DFT results

crystal, symmetry, functional, remark, formation energy from the elements [eV per atom]
LiBa2O6Br, No. 225, DFT (LDA), -, -1.93
CuCd2ScTe4, No. 121, DFT-r2SCAN, -, -0.66
Mo3Se2Te4, No. 156, PET-OMat-S (machine-learned potential), doubtful: it includes the strain energy of another functional's geometry, -0.38
ordered Ge0.8Si0.2C, No. 8, DFT-PBEsol, -, 0.56